Relaxed structures from a DFT study of interstitial C at the Lomer edge dislocation in C (Fd-3m)

They can include metastable forms and reference structures, such as a clean host or a free molecule. Learned potentials proposed many of the starting structures, and made any amorphous part.

The defect in the dipole's cell (C561, net moment 2 μB), relaxed in r2SCAN:
561
Lattice="12.608 -12.6352 -1.2587 12.6073 12.6352 1.2585 0 0 10.0687" pbc="T T T"
C 12.608 -11.274 -0.001
C 13.982 -10.378 -0.001
C 11.469 -10.339 -0.001
C 12.909 -7.666 -0.001
C 15.449 -7.682 -0.001
C 7.974 -7.573 -0.001
C 10.433 -7.638 -0.001
C 11.684 -6.761 -0.001
C 14.191 -6.767 -0.001
C 16.758 -6.772 -0.001
C 6.723 -6.737 0
C 9.222 -6.745 -0.001
C 5.483 -4.232 0
C 7.962 -4.233 0
C 10.396 -4.134 0
C 12.861 -4.069 0
C 15.411 -4.024 -0.002
C 18.027 -3.957 -0.007
C 20.666 -3.983 0.002
C 6.723 -3.434 -0.001
C 4.313 -3.304 0
C 9.132 -3.306 -0.001
C 11.552 -3.19 0
C 14.055 -3.142 -0.001
C 16.644 -3.074 -0.003
C 22.031 -3.097 0.002
C 19.351 -2.995 -0.005
C 5.922 -0.848 0
C 7.519 -0.848 0
C 0.987 -0.472 0
C 3.498 -0.544 0
C 9.941 -0.545 0
C 12.448 -0.467 0
C 14.973 -0.409 0.002
C 23.668 -0.427 0
C 17.575 -0.295 0
C 21.057 -0.321 -0.002
C 12.47 -12.161 1.258
C 14.067 -9.483 1.258
C 11.558 -9.447 1.258
C 12.867 -8.563 1.258
C 15.415 -8.596 1.258
C 10.396 -8.509 1.259
C 6.723 -5.902 1.258
C 9.222 -5.898 1.258
C 11.684 -5.877 1.258
C 14.19 -5.858 1.258
C 16.757 -5.842 1.258
C 19.338 -5.844 1.258
C 5.471 -5.067 1.258
C 7.975 -5.069 1.258
C 10.433 -5.005 1.258
C 12.905 -4.966 1.258
C 15.446 -4.937 1.258
C 18.042 -4.892 1.258
C 6.722 -2.625 1.258
C 4.378 -2.438 1.258
C 9.065 -2.439 1.258
C 11.46 -2.296 1.258
C 13.968 -2.247 1.258
C 16.574 -2.174 1.258
C 22.092 -2.19 1.258
C 19.353 -2.072 1.258
C 5.637 -1.675 1.258
C 7.806 -1.676 1.258
C 3.318 -1.432 1.258
C 10.123 -1.433 1.258
C 12.592 -1.355 1.258
C 15.122 -1.297 1.258
C 23.529 -1.312 1.258
C 17.751 -1.174 1.258
C 20.892 -1.197 1.258
C 5.169 1.191 1.258
C 8.271 1.189 1.258
C 2.536 1.313 1.258
C 10.901 1.313 1.258
C 13.429 1.372 1.258
C 22.737 1.428 1.258
C 15.898 1.453 1.258
C 18.231 1.677 1.258
C 20.407 1.663 1.258
C 6.721 2.075 1.258
C 3.977 2.188 1.258
C 9.464 2.185 1.258
C 12.063 2.259 1.258
C 14.565 2.314 1.258
C 16.972 2.447 1.258
C 21.67 2.428 1.258
C 19.324 2.619 1.258
C 5.43 4.91 1.258
C 8.021 4.903 1.259
C 10.61 4.943 1.26
C 13.14 4.974 1.259
C 15.613 5.01 1.258
C 18.077 5.067 1.258
C 6.727 5.849 1.259
C 9.311 5.844 1.261
C 11.867 5.863 1.259
C 14.366 5.881 1.258
C 16.829 5.896 1.258
C 15.658 8.504 1.258
C 10.656 8.596 1.26
C 13.195 8.565 1.259
C 14.501 9.446 1.258
C 12 9.485 1.259
C 12.609 -11.274 2.516
C 13.982 -10.378 2.516
C 11.469 -10.34 2.517
C 12.909 -7.666 2.517
C 15.449 -7.682 2.517
C 7.974 -7.574 2.517
C 10.433 -7.638 2.517
C 11.684 -6.761 2.517
C 14.191 -6.767 2.517
C 16.758 -6.772 2.517
C 6.722 -6.737 2.516
C 9.221 -6.745 2.517
C 5.483 -4.232 2.516
C 7.962 -4.233 2.516
C 10.396 -4.134 2.516
C 12.861 -4.069 2.516
C 15.411 -4.024 2.517
C 18.028 -3.957 2.522
C 20.666 -3.983 2.514
C 6.722 -3.434 2.516
C 4.313 -3.304 2.516
C 9.132 -3.306 2.516
C 11.552 -3.19 2.516
C 14.055 -3.142 2.516
C 16.644 -3.074 2.519
C 22.031 -3.097 2.514
C 19.351 -2.995 2.52
C 5.922 -0.848 2.516
C 7.519 -0.849 2.516
C 0.987 -0.472 2.516
C 3.498 -0.544 2.516
C 9.941 -0.545 2.516
C 12.448 -0.467 2.516
C 14.973 -0.409 2.514
C 23.668 -0.427 2.516
C 17.575 -0.295 2.516
C 21.057 -0.321 2.517
C 5.001 0.313 2.516
C 8.44 0.312 2.516
C 2.396 0.428 2.516
C 11.041 0.428 2.516
C 13.567 0.485 2.515
C 22.56 0.541 2.517
C 16.067 0.572 2.511
C 20.119 0.834 2.519
C 18.51 0.851 2.518
C 6.722 3 2.517
C 4.044 3.093 2.517
C 9.4 3.089 2.516
C 11.98 3.153 2.516
C 14.477 3.207 2.513
C 16.908 3.315 2.514
C 21.737 3.295 2.518
C 19.327 3.429 2.517
C 5.411 3.975 2.517
C 8.035 3.97 2.517
C 10.641 4.031 2.516
C 13.178 4.079 2.514
C 15.645 4.142 2.514
C 18.086 4.232 2.516
C 20.568 4.225 2.517
C 16.831 6.742 2.516
C 9.311 6.775 2.517
C 11.869 6.771 2.516
C 14.369 6.762 2.516
C 15.62 7.634 2.516
C 8.033 7.725 2.517
C 10.619 7.684 2.517
C 13.151 7.668 2.516
C 14.59 10.339 2.516
C 12.083 10.381 2.517
C 13.454 11.276 2.517
C 12.472 -12.163 3.774
C 14.066 -9.483 3.775
C 11.558 -9.447 3.775
C 12.867 -8.563 3.775
C 15.415 -8.596 3.775
C 10.395 -8.51 3.776
C 6.723 -5.902 3.775
C 9.222 -5.898 3.775
C 11.684 -5.877 3.775
C 14.191 -5.857 3.776
C 16.76 -5.842 3.778
C 19.344 -5.85 3.774
C 5.471 -5.067 3.775
C 7.975 -5.069 3.775
C 10.433 -5.005 3.775
C 12.905 -4.966 3.775
C 15.448 -4.935 3.777
C 18.048 -4.892 3.78
C 6.721 -2.626 3.775
C 4.379 -2.438 3.775
C 9.063 -2.439 3.775
C 11.457 -2.296 3.774
C 13.958 -2.245 3.774
C 16.555 -2.164 3.776
C 22.11 -2.196 3.772
C 19.412 -2.095 3.793
C 5.637 -1.675 3.775
C 7.805 -1.676 3.775
C 3.319 -1.433 3.775
C 10.121 -1.433 3.775
C 12.586 -1.354 3.774
C 15.104 -1.29 3.773
C 23.537 -1.314 3.773
C 20.908 -1.208 3.776
C 17.677 -1.134 3.789
C 5.169 1.191 3.775
C 8.271 1.19 3.775
C 2.536 1.312 3.775
C 10.899 1.314 3.774
C 13.424 1.375 3.772
C 22.739 1.427 3.775
C 15.874 1.475 3.761
C 18.223 1.689 3.772
C 20.403 1.656 3.78
C 6.721 2.075 3.775
C 3.977 2.188 3.775
C 9.464 2.184 3.775
C 12.061 2.259 3.774
C 14.558 2.322 3.766
C 21.668 2.424 3.778
C 16.963 2.456 3.77
C 19.323 2.62 3.777
C 5.43 4.91 3.775
C 8.021 4.903 3.774
C 10.61 4.942 3.773
C 13.141 4.973 3.773
C 15.613 5.01 3.773
C 18.076 5.067 3.775
C 6.727 5.849 3.775
C 9.312 5.844 3.772
C 11.867 5.863 3.773
C 14.366 5.88 3.774
C 16.829 5.896 3.774
C 15.658 8.503 3.775
C 10.656 8.596 3.773
C 13.195 8.564 3.774
C 14.501 9.445 3.775
C 12 9.485 3.774
C 12.609 -11.275 5.034
C 13.982 -10.379 5.034
C 11.468 -10.341 5.034
C 12.909 -7.666 5.034
C 15.449 -7.682 5.034
C 7.974 -7.573 5.034
C 10.433 -7.638 5.034
C 11.684 -6.761 5.034
C 14.191 -6.766 5.034
C 16.758 -6.773 5.034
C 6.722 -6.737 5.034
C 9.221 -6.745 5.034
C 5.484 -4.232 5.034
C 7.962 -4.233 5.034
C 10.394 -4.134 5.033
C 12.859 -4.068 5.033
C 15.412 -4.02 5.035
C 18.055 -3.959 5.046
C 20.705 -4.025 5.012
C 6.723 -3.434 5.034
C 4.314 -3.304 5.034
C 9.131 -3.306 5.034
C 11.549 -3.189 5.033
C 14.048 -3.138 5.034
C 16.638 -3.052 5.04
C 19.46 -3.073 5.014
C 22.07 -3.11 5.026
C 5.922 -0.848 5.034
C 7.519 -0.849 5.034
C 0.991 -0.472 5.033
C 3.5 -0.544 5.034
C 9.937 -0.544 5.033
C 12.437 -0.464 5.032
C 14.941 -0.394 5.027
C 23.679 -0.429 5.032
C 21.084 -0.335 5.035
C 17.405 -0.186 5
C 5.001 0.313 5.034
C 8.439 0.312 5.033
C 2.397 0.427 5.034
C 11.038 0.429 5.033
C 13.557 0.487 5.031
C 22.565 0.536 5.032
C 16.024 0.608 5.006
C 20.111 0.814 5.04
C 18.464 0.87 5.031
C 6.722 3 5.033
C 4.043 3.093 5.034
C 9.4 3.089 5.033
C 11.979 3.154 5.033
C 14.475 3.208 5.031
C 16.904 3.318 5.031
C 21.735 3.293 5.035
C 19.325 3.43 5.034
C 5.411 3.975 5.034
C 8.036 3.97 5.033
C 10.64 4.032 5.032
C 13.178 4.079 5.032
C 15.643 4.144 5.032
C 18.084 4.233 5.033
C 20.567 4.225 5.034
C 16.831 6.742 5.033
C 9.319 6.765 5.025
C 11.873 6.768 5.031
C 14.37 6.761 5.032
C 15.621 7.633 5.033
C 8.054 7.702 5.023
C 10.627 7.679 5.029
C 13.154 7.667 5.032
C 14.592 10.338 5.033
C 12.09 10.379 5.032
C 13.457 11.275 5.033
C 12.472 -12.163 6.293
C 14.066 -9.483 6.292
C 11.558 -9.447 6.292
C 12.867 -8.563 6.292
C 15.415 -8.596 6.292
C 10.395 -8.51 6.291
C 6.723 -5.902 6.292
C 9.222 -5.898 6.292
C 11.684 -5.877 6.292
C 14.191 -5.857 6.292
C 19.348 -5.854 6.292
C 16.761 -5.843 6.292
C 5.471 -5.067 6.292
C 7.975 -5.069 6.292
C 10.433 -5.005 6.292
C 12.905 -4.965 6.292
C 15.449 -4.934 6.292
C 18.054 -4.897 6.292
C 6.721 -2.626 6.292
C 4.381 -2.438 6.292
C 9.062 -2.439 6.292
C 11.45 -2.295 6.292
C 13.934 -2.239 6.292
C 19.707 -2.231 6.292
C 22.198 -2.202 6.292
C 16.471 -2.134 6.292
C 5.637 -1.675 6.292
C 7.805 -1.676 6.292
C 3.322 -1.433 6.292
C 10.118 -1.433 6.292
C 12.576 -1.353 6.292
C 15.07 -1.288 6.292
C 21.043 -1.256 6.292
C 23.568 -1.323 6.292
C 18.806 -1.222 6.292
C 17.448 -0.989 6.292
C 5.169 1.191 6.292
C 8.27 1.19 6.292
C 2.536 1.312 6.292
C 10.898 1.314 6.292
C 13.421 1.376 6.292
C 22.736 1.425 6.292
C 15.871 1.478 6.292
C 18.215 1.694 6.292
C 20.394 1.65 6.292
C 6.721 2.075 6.292
C 3.977 2.188 6.292
C 9.464 2.185 6.292
C 12.06 2.26 6.292
C 14.556 2.321 6.292
C 21.664 2.421 6.292
C 16.958 2.459 6.292
C 19.319 2.62 6.292
C 5.431 4.909 6.292
C 8.023 4.901 6.291
C 10.611 4.942 6.291
C 13.141 4.973 6.292
C 15.612 5.01 6.292
C 18.075 5.067 6.292
C 6.731 5.845 6.292
C 9.313 5.842 6.29
C 11.868 5.863 6.291
C 14.366 5.881 6.292
C 16.829 5.896 6.292
C 15.66 8.503 6.292
C 10.674 8.588 6.287
C 13.202 8.563 6.291
C 14.505 9.445 6.292
C 12.014 9.482 6.29
C 15.412 -4.02 7.549
C 18.055 -3.959 7.538
C 16.638 -3.052 7.545
C 21.084 -0.335 7.55
C 20.111 0.814 7.545
C 21.735 3.293 7.549
C 12.609 -11.274 7.551
C 13.982 -10.378 7.551
C 11.469 -10.34 7.551
C 12.909 -7.666 7.55
C 15.449 -7.682 7.55
C 7.974 -7.574 7.551
C 10.433 -7.638 7.55
C 11.684 -6.761 7.55
C 14.191 -6.766 7.55
C 16.758 -6.773 7.55
C 6.722 -6.737 7.551
C 9.221 -6.745 7.551
C 5.484 -4.232 7.551
C 7.962 -4.233 7.551
C 10.394 -4.134 7.551
C 12.859 -4.068 7.551
C 20.705 -4.025 7.572
C 6.723 -3.434 7.551
C 4.314 -3.304 7.551
C 9.131 -3.306 7.551
C 11.549 -3.189 7.551
C 14.048 -3.138 7.551
C 19.46 -3.073 7.57
C 22.07 -3.109 7.558
C 5.922 -0.848 7.551
C 7.519 -0.849 7.551
C 0.991 -0.472 7.551
C 3.5 -0.544 7.551
C 9.937 -0.544 7.551
C 12.437 -0.463 7.552
C 14.941 -0.394 7.558
C 23.679 -0.429 7.552
C 17.405 -0.186 7.585
C 5.001 0.313 7.551
C 8.439 0.312 7.551
C 2.397 0.427 7.551
C 11.038 0.429 7.552
C 13.557 0.487 7.553
C 22.565 0.536 7.552
C 16.024 0.608 7.578
C 18.464 0.87 7.553
C 6.722 2.999 7.551
C 4.044 3.093 7.551
C 9.4 3.089 7.551
C 11.979 3.154 7.551
C 14.475 3.208 7.553
C 16.904 3.318 7.553
C 19.325 3.43 7.55
C 5.412 3.975 7.551
C 8.037 3.969 7.551
C 10.64 4.032 7.551
C 13.178 4.08 7.552
C 15.643 4.144 7.552
C 18.084 4.233 7.551
C 20.567 4.225 7.55
C 16.831 6.742 7.551
C 9.32 6.765 7.551
C 11.874 6.768 7.551
C 14.371 6.761 7.551
C 15.622 7.633 7.551
C 8.056 7.699 7.551
C 10.629 7.68 7.551
C 13.155 7.667 7.551
C 14.599 10.338 7.551
C 12.113 10.379 7.551
C 13.465 11.273 7.551
C 12.47 -12.161 8.81
C 14.067 -9.483 8.809
C 11.558 -9.447 8.809
C 12.867 -8.563 8.809
C 15.415 -8.596 8.809
C 10.396 -8.509 8.809
C 6.723 -5.902 8.81
C 9.222 -5.898 8.809
C 11.684 -5.877 8.809
C 14.191 -5.857 8.808
C 16.76 -5.842 8.807
C 19.344 -5.85 8.81
C 5.471 -5.067 8.81
C 7.975 -5.069 8.81
C 10.433 -5.005 8.81
C 12.905 -4.966 8.809
C 15.448 -4.935 8.808
C 18.048 -4.892 8.805
C 6.722 -2.626 8.81
C 4.379 -2.438 8.81
C 9.063 -2.439 8.81
C 11.456 -2.296 8.81
C 13.958 -2.245 8.811
C 16.555 -2.164 8.808
C 22.11 -2.196 8.812
C 19.412 -2.095 8.791
C 5.637 -1.675 8.81
C 7.805 -1.676 8.81
C 3.319 -1.432 8.81
C 10.121 -1.433 8.81
C 12.586 -1.354 8.81
C 15.104 -1.29 8.811
C 23.537 -1.314 8.812
C 20.908 -1.208 8.808
C 17.677 -1.134 8.796
C 5.169 1.191 8.81
C 8.271 1.19 8.81
C 2.536 1.312 8.81
C 10.899 1.314 8.81
C 13.423 1.375 8.813
C 22.739 1.427 8.809
C 15.874 1.475 8.824
C 18.223 1.689 8.812
C 20.402 1.656 8.804
C 6.721 2.075 8.81
C 3.977 2.188 8.81
C 9.464 2.185 8.81
C 12.061 2.26 8.811
C 14.557 2.322 8.818
C 21.668 2.424 8.806
C 16.963 2.456 8.815
C 19.323 2.62 8.808
C 5.431 4.909 8.81
C 8.023 4.901 8.81
C 10.61 4.943 8.811
C 13.141 4.973 8.811
C 15.613 5.01 8.811
C 18.076 5.067 8.81
C 6.731 5.846 8.81
C 9.313 5.842 8.812
C 11.868 5.863 8.811
C 14.366 5.881 8.811
C 16.829 5.896 8.81
C 15.66 8.503 8.81
C 10.674 8.588 8.815
C 13.202 8.563 8.811
C 14.505 9.445 8.81
C 12.014 9.482 8.812
C 5.001 0.313 10.068
C 8.44 0.312 10.068
C 2.396 0.428 10.068
C 11.041 0.429 10.069
C 13.567 0.485 10.07
C 22.56 0.541 10.068
C 16.067 0.572 10.074
C 20.119 0.834 10.065
C 18.51 0.851 10.066
C 6.722 3 10.068
C 4.044 3.093 10.068
C 9.4 3.089 10.069
C 11.98 3.154 10.069
C 14.476 3.208 10.072
C 16.908 3.315 10.071
C 21.737 3.295 10.067
C 19.327 3.429 10.068
C 5.411 3.975 10.068
C 8.036 3.97 10.069
C 10.64 4.032 10.069
C 13.178 4.08 10.071
C 15.645 4.142 10.07
C 18.086 4.232 10.069
C 20.568 4.226 10.068
C 16.831 6.742 10.068
C 9.319 6.765 10.076
C 11.872 6.769 10.071
C 14.37 6.762 10.069
C 15.621 7.634 10.069
C 8.054 7.702 10.079
C 10.627 7.679 10.073
C 13.154 7.667 10.07
C 14.592 10.338 10.069
C 12.09 10.38 10.07
C 13.457 11.275 10.069
